Simulation summary

r²SCAN+U predicts that K2NiO2 in I4/mmm, no. 139 has a conduction-band effective mass of 15.00 m_0. r²SCAN predicts that BaInMg2Si in I4mm, no. 107 has a CIELAB lightness of 75, a CIELAB a* of 2, a CIELAB b* of 2 and a C*ab of 3.